freestanding corundum-type Ga2O3 (α phase, R-3c) nanosheet with (11-20) faces and a thickness of 7 cation layers, indexed on a 5.0 × 5.0 × 13.4 Å cell, bare by one-shot HSE06 on r2SCAN+rVV10 orbitals and geometries (remark: not checked against measurements; the k-mesh can miss a band edge) → ionisation energy (mean of both faces) 8.27 eV, electron affinity (mean of both faces) 4.68 eV, calculated band gap (counting any surface states) 3.59 eV
parallel-stacked WS2-on-MoS2 heterobilayer in the AbA CaC configuration, sites lettered from the bottom, anions in capitals, strained to a common lattice, doped by two symmetric gates, carriers at 300 K, atoms held fixed by rev-vdW-DF2 (remark: not checked against measurements) → share of the carriers on layer 1 from the bottom with 3×10¹³ holes per cm² 0.47, share of the carriers on layer 2 from the bottom with 3×10¹³ holes per cm² 0.53, share of the carriers on layer 1 from the bottom with 1×10¹³ holes per cm² 0.46, share of the carriers on layer 2 from the bottom with 1×10¹³ holes per cm² 0.54, share of the carriers on layer 1 from the bottom with 0.3×10¹³ holes per cm² 0.46, share of the carriers on layer 2 from the bottom with 0.3×10¹³ holes per cm² 0.54
amorphous SiO2 between Ru(0001) electrodes with 1.1 more O per nm², model's only Ru atom bonded to nine Ru and one Si in the electrode in a stack by PBEsol on r2SCAN geometries (remark: atoms' shifts narrowly missed their lab check; one small model of the interface) → initial-state Ru 3d binding-energy shift (relative to the mean line inside the electrode) -0.35 eV
bare W(110), (cyclopentadienyl)tris(dimethylamido)hafnium adsorbed on a full inhibitor layer of 1,2,4-triazole (bound by triazole → C2H3N3*; 2.7 per nm²), 1.48 nm² cell, gas at 10 Pa by transition-state theory on rev-vdW-DF2//r2SCAN+rVV10 (remark: not checked against measurements; with estimated vibrations) → log10 of the equilibrium fractional coverage by the intact molecule, ignoring reactions (250 °C) -5.7